When an O atom (in a molecule with no bond to the surface; bonded to H and O; donating an H bond to O; one of 2 alike) of intact adsorbed H2O2 on amorphous SiO₂ bearing 4.1 OH groups per square nanometer (adsorbate coverage of 0.69 per nm²) is calculated with r2SCAN ΔSCF on r2SCAN+rVV10 geometries (remark: its lab check passed, but had no case like this; one small patch, and a learned potential made the glass; the surface is metastable, as it has a lower form), the initial-state O 1s chemical shift referenced to the substrate signal is 1.23 eV.